{"formula": "gaseous GeH3Br", "xc": "ωB97X-D3(BJ)", "dipole moment [D]": 1.96}
{"formula": "gaseous Fe(C8H7F3NOS)2 (C8H7F3NOS has SMILES Cc1nc(C=C([O-])C(F)(F)F)sc1C)", "case": "from the C2/c structure with 4 formula units per primitive unit cell", "xc": "rev-vdW-DF2", "dipole moment [D]": 8.24, "lowest harmonic wavenumber [cm-1]": 15, "mean Fe-O bond length [Å]": 1.901, "mean Fe-N bond length [Å]": 2.020}
{"formula": "gaseous CrO(OH)Cl2I", "xc": "ωB97X-D3(BJ)", "remark": "hybrids probably favor this open-shell state too much", "dipole moment [D]": 1.85}
{"formula": "gaseous Hf(CH3O)2(OH)2", "xc": "ωB97X-D3(BJ)", "dipole moment [D]": 0.10}